DFT results

* tetragonal FeCo8 in I4/mmm: DFT-r2SCAN cell volume per atom 10.9 Å³ per atom
* Li9BiSb2 in Immm, +0.75% biaxial strain in the (001) plane: DFT (LDA) (remark: doubtful) me* 0.37 m_0
* hexagonal Co2Sn in P63/mmc: DFT-r2SCAN calculated Eg 0.00 eV
* monoclinic Y2Ag2Cd3 in C2/m: r2SCAN+rVV10 E_f -0.32 eV/atom